{"compound": "Si2GeSn", "space_group": "Fmm2", "system": "+1.5% uniaxial strain along [001]", "method": "PBE0", "cell volume per atom [A^3/atom]": 25.5}
{"compound": "PbHfSe3", "space_group": "P-1", "method": "r2SCAN", "directional harmonic mean hole mass ⟨1/mh*⟩⁻¹ [m₀]": 0.589}
{"compound": "orthorhombic beryllium cadmium oxide (BeCd2O3)", "space_group": "Imm2", "system": "(001) plane strained biaxially by -0.8%", "method": "HSE06", "largest O–ligand distance in the first coordination shell [Å]": 1.813, "lattice strain perpendicular to the (001) planes [%]": 1.007}
{"compound": "tetragonal Ca-Zr-Ni compound CaZr2Ni2", "space_group": "I4/mmm", "method": "r2SCAN-L", "near-Fermi-level density of states (DOS, window half-width ≈ 0.2 eV) [states/eV per atom]": 0.576}